Simulation summary

Q: What does r²SCAN give for orthorhombic ThP7 (space group P2_12_12_1)?
A: The energy above the hull (EAH) is 29 meV per atom.

Q: What does r2SCAN+rVV10 give for CsKEu2I6 (space group Amm2)?
A: The energy above the hull (EAH) is 53 meV per atom.

Task: estimate the r²SCAN result for orthorhombic Mo3Ti2Si4 (space group Pnma).
Answer: energy above the hull (EAH) 11 meV per atom

Task: estimate the r²SCAN result for Ti2MnGa (space group P4/mmm).
Answer: energy above the hull (EAH) 44 meV per atom

Q: What does r²SCAN give for orthorhombic SnRh6Cr5 (space group Immm)?
A: The energy above the hull (EAH) is 29 meV per atom.

Task: estimate the r2SCAN+rVV10 result for La6RhBr10 (space group P-1).
Answer: energy above the hull (EAH) 38 meV per atom, cohesive energy of the solid 4.62 eV per atom and density 4.82 g cm⁻³

Q: What does r2SCAN+rVV10 give for rhombohedral NpIn2TlI6 (space group R3)?
A: The energy above the hull (EAH) is 69 meV per atom.

Q: What does r²SCAN give for monoclinic Np2CeNa3N6 (space group C2/m)?
A: The energy above the hull (EAH) is 6 meV per atom.

Task: estimate the r2SCAN+rVV10 result for monoclinic BiAuBa4I2 (space group P2/m).
Answer: energy above the hull (EAH) 48 meV per atom, cohesive energy of the solid 3.62 eV per atom, DOS at the Fermi level 0.37 per eV per atom, bare Sommerfeld coefficient 7.04 mJ/(mol K²), density 5.76 g cm⁻³ and spin-orbit-corrected formation energy per atom -1.340 eV per atom

Q: What does r²SCAN give for tetragonal In4ZnPd (space group P4/mmm)?
A: The energy above the hull (EAH) is 5 meV per atom.

Task: estimate the r2SCAN+rVV10 result for monoclinic UNaK2Te4 (space group P2/m).
Answer: energy above the hull (EAH) 54 meV per atom

Q: What does r²SCAN give for cubic ZnRhCoTi (space group F-43m)?
A: The energy above the hull (EAH) is 34 meV per atom.

Task: estimate the r²SCAN result for monoclinic Mn8Nb3Zr (space group Cm).
Answer: energy above the hull (EAH) 28 meV per atom

Q: What does r2SCAN+U give for MnSn2TeO8 (space group Cmmm)?
A: The energy above the hull (EAH) is 50 meV per atom.

Q: What does r²SCAN give for Na4Np3TaN8 (space group R-3m)?
A: The energy above the hull (EAH) is 39 meV per atom.

Q: What does r²SCAN give for orthorhombic BiIn14Mg (space group Amm2)?
A: The energy above the hull (EAH) is 53 meV per atom.